{"formula": "amorphous InGaZnO4 (a-InGaZnO4)", "case": "O atom (of a hydroxyl; neighbours In at 2.13 Å (which has 5 O), In at 2.19 Å (6 O); H at 0.979 Å; 0.98 Å from the defect) at interstitial H (charge +1; as a hydroxyl; nearest metals Zn at 2.3 Å, In at 2.5 Å, In at 2.6 Å, Ga at 2.8 Å and Zn at 3.0 Å)", "xc": "DFT-r2SCAN", "remark": "not checked against measurements; a learned potential made the glass; without the cell's charged background, about 0.2 eV higher per unit of positive charge; with the core hole its sign may differ", "initial-state O 1s core-level binding energy shift relative to the O average in the defect-free film [eV]": 0.34, "initial-state oxygen 1s core-electron binding energy minus that of the same atom without the defect [eV]": 0.83}